We ran DFT (LDA) on a N substitutional on C (N_C) in tetragonal Si2CGe [P-4m2] (1-in-8 replacement) and found that its electronic DOS in a window of about ±0.4 eV centered on the Fermi energy is 0.186 states/eV per atom. When monoclinic AlInGa4As6(010) [Cm] (d_slab = 6.1 Å) is calculated with DFT (LDA) (remark: doubtful: it includes the strain energy of another functional's geometry), the specific surface energy is 0.8 J/m2. When monoclinic Ni2PAsS2 [P21] is calculated with PET-OMat-S (machine-learned potential), the V/N is 15 Å^3/atom. We ran DFT (LDA) on a S substitutional on Cl (S_Cl) (2-fold site) in triclinic HfCl4 [P-1] (1-in-24 replacement) and found that its total spin moment ms of the cell is 1 Bohr magnetons and its max. atomic spin moment ms is 0.699 Bohr magnetons.